Calculated properties

ωB97M-V//r2SCAN+rVV10 predicts that atomic H adsorbed on Ge(111), with one Cl on each top Ge atom (coverage 0.80 per nm², reacted: HCl (with Cl from the surface, unbound)) (remark: not checked against measurements; other products may be lower) has a reactive adsorption energy from the gas (negative if exothermic) of -1.16 eV.

ωB97X-D3(BJ) predicts that gaseous MoH(OB(OSiH3)2)(MeCp)(CO)(NO) has a permanent electric dipole moment (μ) of 4.14 D.

r2SCAN on r2SCAN+rVV10 geometries predicts that the reaction As-As + H2O → As-OH + H-As of one molecule with one As-As bond in As2Se3 with an amorphous structure (at one 2.55 Å bond picked as typical, with the attacked As bonded to 2 Se and 1 As, and the leaving As to 2 Se and 1 As at angles of 101° and 103° to the bond) (remark: barely checked against measurements; a learned potential made the glass; probably about 0.2 eV too low, to judge by coupled cluster on molecules; the attacked bond doesn't fully break) has a relative TS energy ΔE_TS (w.r.t. the gas-phase reactant and guest-free glass) of 2.07 eV and an activation energy relative to the molecule's lowest-energy state next to the bond of 2.55 eV.

rev-vdW-DF2 gives CF3C(O)CCOH_ads on iridium (211) a change in zero-point energy upon adsorption of 0.04 eV, a net QTAIM charge on the adsorbate of -0.54 e, a ΔΦ (after minus before adsorption) at one adsorbate per 1.09 nm² of 0.08 eV and a highest-frequency harmonic mode of the adsorbate of 3558 cm^-1.

r2SCAN-D4/SMD//B3LYP-D4 gives the aqueous cleavage of the Si-N bond of Si(NHSiH3)2(NH2)-NHSiH3 (a cluster model of silicon nitride) by F⁻ (3 further explicit waters, etchant at 1 mol/L, associative path) (remark: this method missed its lab check) a ΔG_PC relative to isolated reactants (T = 25 °C) of -11.2 kJ mol⁻¹.

DFT (r2SCAN) gives a Ga atom (bonded to 4 O; 2.61 Å from the defect) at an O vacancy (charge 0; the missing O was bonded to 2 In and 1 Ga; nearest metals In at 1.8 Å, In at 2.3 Å, Ga at 2.6 Å, Ga at 3.0 Å and Ga at 3.3 Å) in a-InGaZnO (In:Ga:Zn = 3:2:1) (remark: such values missed their lab check; a learned potential made the glass; it may ionize in a larger cell) a nuclear quadrupole coupling constant C_Q of ⁷¹Ga of 23.8 MHz and a quadrupolar asymmetry of 0.60.

HISS predicts that a regular Ga-O bond near the interface of amorphous HfO2 on amorphous InGa3Zn2O8 (2.2 Å into the amorphous InGa3Zn2O8 from interface 1, total charge 0, reaction: Ga-O + H2 → Ga-H + H-O) (remark: one path at one site in one model; the bonds that change differ from those named; not checked against measurements) has an E_TS − E_IS of 1.39 eV, a reverse barrier of 1.59 eV and an energy of the final state relative to the initial state of -0.20 eV.

rev-vdW-DF2//r2SCAN+rVV10 gives the reaction [C4H11O3P]* + Ru(tmm)(CO)3 → [C4H11O3P]Ru(tmm)(CO)2* + CO (Ru(tmm)(CO)3 = tricarbonyl(trimethylenemethane)ruthenium) at a full inhibitor layer of butylphosphonic acid (bound by BuPO3H2 + OH* → PC4H10O3* + H2O; 4.5 per nm²), less one molecule per cell, on hydroxylated monoclinic ZrO2(-111) facet bearing 4.5 bridging OH groups per square nanometer (supercell area of 1.33 nm²) (remark: not checked against measurements; from a constrained structure, not a true saddle; the reference layer relaxed to a lower form) a transition-state energy referenced to the reactants at infinite separation of 1.99 eV and a surface reaction barrier starting from the adsorbed state of 2.45 eV.

DFT (r2SCAN) gives an extra Cu atom in methyl-doped organosilicate glass (SiCOH) at one CH3 to three Si (q = 0, mean over supercells) (remark: not checked against measurements; the glass is a bond-switching model) a migration barrier over 10 Å from the lowest-energy site of 0.52 eV.

rev-vdW-DF2 gives Mo(NH3)(CO)4 adsorbed on Mo/N-terminated β-Mo2N(001) a net QTAIM charge on the adsorbate of -2.09 e, a ΔΦ (after minus before adsorption) at one adsorbate per 1.62 nm² of -0.22 eV and a highest-frequency harmonic mode of the adsorbate of 3463 cm^-1.

r2SCAN-D4/SMD//B3LYP-D4 gives the aqueous cleavage of the Ti-N bond of Ti(NH2)3-NHTi(NH2)3 (a cluster model of a nitrogen-rich nitride of Ti) by acid hydrolysis with H3O⁺ (with 3 extra water molecules treated explicitly, 1 mol L⁻¹ etchant, via hydrolysis) (remark: this method missed its lab check; includes the metal's uptake of water; the metal may hold too few waters; forms with a further bridge, which can be much lower, were left out) a reactant-complex free energy at 25 °C, referenced to the free reactants of -434.1 kJ mol⁻¹, an activation free energy ΔG‡ for breaking the Ti-N bond at 25 °C (referenced to infinitely separated reactants) of -387.1 kJ mol⁻¹ and a ΔG_PC relative to isolated reactants (T = 25 °C) of -434.6 kJ mol⁻¹.

r2SCAN+rVV10 gives polar orthorhombic (Pca21) ZrO2 with In on 6.25% of the cation sites and compensating vacancies on 1.56% of the O sites ((111) film at +2% biaxial strain, one quasi-random Zr30In2O63 cell) (remark: not checked against measurements) an a-axis lattice constant of 5.322 Å, a lattice constant b of 5.110 Å and a c of 5.123 Å.

LAK on r2SCAN geometries gives an H atom (of a hydroxyl; nearest O at 0.970 and 2.01 Å; its O has Zn at 1.93 Å (which has 4 O), Zn at 2.01 Å (4 O)) at interstitial H (charge +1; as a hydroxyl; nearest metals Zn at 2.5 Å, Zn at 2.7 Å, Zn at 2.8 Å, Ga at 2.8 Å and Ga at 3.1 Å) in amorphous Ga-Zn-O with Ga:Zn = 1:2 (remark: such values missed their lab check, which had only other elements; a learned potential made the glass; includes a lasting rearrangement of the glass) a ²H quadrupole coupling C_Q (eQV_zz/h) of 0.281 MHz and a quadrupolar asymmetry of 0.08.

rev-vdW-DF2 predicts that CHCHCHC adsorbed on Rh(111) precovered with 3.0 I per nm² (1.01 nm² cell) (remark: this method missed its lab check on clean surfaces) has a ΔE_f [CH4(g)/H2(g) reference] of 3.89 eV and an adsorption energy difference from the bare surface (positive if weaker) of 0.19 eV.

DFT (r2SCAN) gives a Ga atom (neighbours O at 1.88, 1.90, 1.97 and 2.12 Å; H at 1.66 Å; nearest metal Zn at 2.74 Å; 1.66 Å from the defect) at interstitial H (charge -1; as H on metal; nearest metals Ga at 1.7 Å, Zn at 1.8 Å, Zn at 2.7 Å, Ga at 3.0 Å and Ga at 3.1 Å) in amorphous In-Ga-Zn oxide (In:Ga:Zn = 2:2:1) (remark: not checked against measurements; a learned potential made the glass; usually not the lowest form at this charge; without the cell's charged background, about 0.2 eV higher per unit of positive charge; with the core hole its sign may differ) an initial-state chemical shift of the Ga 1s binding energy from its mean in the defect-free film of 0.07 eV and a Ga 1s binding energy shift without final-state effects, relative to the same atom in the absence of the defect of -0.38 eV.

r2SCAN+rVV10 predicts that Y in place of Hf paired with a vacancy of O at the 180° domain wall on (010) in polar orthorhombic (Pca21) HfO2 (with the tetragonal pattern reversed and the polar layers in register, which is locally Pbca, charge +1, defect at (0, 0, 0) and (-0.25, -0.25, 0.25) of the non-polar parent's cell, 3-fold O site, one defect per 53 Å² of wall, wall moving with oxygen crossing the cation plane) (remark: not checked against measurements) has an intrinsic domain-wall motion barrier (no defect) for the same wall area of 0.826 eV.